Q: What does PBEsol give for a sheet of V$_{2}$O$_{2}$ClBr (+2.4% biaxial strain in its plane) (remark: doubtful: it includes the strain energy of another functional's geometry)?
A: The energy relative to the unstrained cell is 12.55 meV/atom.

Task: estimate the LDA result for orthorhombic Fe$_{2}$CoNiB$_{2}$ in Fmm2 (+0.75% biaxial strain in the (001) plane).
Answer: calculated band gap 0.0 eV

Task: estimate the optB88-vdW result for monoclinic Pd$_{4}$AuAgSn$_{4}$ in Pm.
Answer: formation energy -0.3 eV/atom

Q: What does r2SCAN+rVV10 give for tetragonal Ba$_{2}$FeMoSe$_{6}$ in I4/m (at 3 GPa)?
A: The density of states within about 0.2 eV of the Fermi level is 0.818 states/eV per atom, the spin polarisation near the Fermi level is 7.99 % and the largest spin moment on one atom is 2.870 μB.